crystal, space group, system, theory, result
CaMg2PBi, #156, -, PBEsol, frequency of the lowest Γ-point optical mode (negative values denote imaginary frequencies) 102.6 cm^-1
hcp Ru, P63/mmc, -1% biaxial strain in the (0001) plane, GFN1-xTB (tight binding), frequency of the lowest Γ-point optical mode (negative values denote imaginary frequencies) 159.3 cm^-1
Sn2HfTiO6, Pmm2, on the lattice of Pb2HfTiO6, PBE, frequency of the lowest Γ-point optical mode (negative values denote imaginary frequencies) -76.35 cm^-1; one-third of the trace of the high-frequency dielectric tensor 6.519
La2CuVS6, #225, -, SevenNet-0 (machine-learned potential), frequency of the lowest Γ-point optical mode (negative values denote imaginary frequencies) -132.1 cm^-1
BaSrZrTiO6, #25, -, SevenNet-l3i5 (machine-learned potential), frequency of the lowest Γ-point optical mode (negative values denote imaginary frequencies) 67.41 cm^-1
rhombohedral GeTe, -, +3% (0001) biaxial strain, MACE-MPA-0 (machine-learned potential), frequency of the lowest Γ-point optical mode (negative values denote imaginary frequencies) 84.55 cm^-1
Pb2ZrTiO6, P4mm, +2.4% biaxial strain in the (001) plane, r2SCAN+rVV10, frequency of the lowest Γ-point optical mode (negative values denote imaginary frequencies) -160.6 cm^-1
BaZrAl8, #12, -, MACE-MPA-0 (machine-learned potential), frequency of the lowest Γ-point optical mode (negative values denote imaginary frequencies) 47.26 cm^-1